At the DFT (r2SCAN) level, Zr$_{2}$IrCo (P4/mmm) (remark: not the ground state) shows a density of states within about 0.4 eV of the Fermi level of 0.574 states/eV per atom, a spin polarisation near the Fermi level of 33.28 % and a largest spin moment on one atom of 1.701 μB.
According to rev-vdW-DF2, zinc replacing germanium in LaRh$_{6}$Ge$_{3}$As (P$\bar{6}$m2) (1/9 substitution) has a density of states within about 0.4 eV of the Fermi level of 0.419 states/eV per atom.
According to DFT (LDA), ZrTiPd$_{2}$Si$_{4}$ (Pm) has a density of states within about 0.4 eV of the Fermi level of 0.469 states/eV per atom.
According to mBEEF, a neutral nickel vacancy defect (11-fold site) in Ni$_{5}$As$_{2}$ (C2/c) (28-atom simulation cell) has a density of states within about 0.4 eV of the Fermi level of 0.623 states/eV per atom.
At the DFT (r2SCAN) level, a neutral zinc vacancy defect (site 3 of 3) in Ba$_{2}$Pt$_{3}$PdZn$_{4}$ (P$\bar{4}$m2) (30-atom simulation cell) shows a density of states within about 0.4 eV of the Fermi level of 0.284 states/eV per atom.
At the hybrid DFT (HSE06) level, Y$_{2}$Nb$_{2}$C$_{3}$ (P$\bar{1}$) shows a density of states within about 0.4 eV of the Fermi level of 0.332 states/eV per atom.
At the hybrid DFT (HSE06) level, nickel replacing iron in Fe$_{2}$B$_{3}$ (P6$_{3}$/mmc) (dopant: Ni, 25%) shows a density of states within about 0.4 eV of the Fermi level of 0.208 states/eV per atom.
At the MS0 level, calcium replacing yttrium in Mg$_{4}$LaY (F$\bar{4}$3m) (1/8 substitution) shows a density of states within about 0.4 eV of the Fermi level of 0.911 states/eV per atom.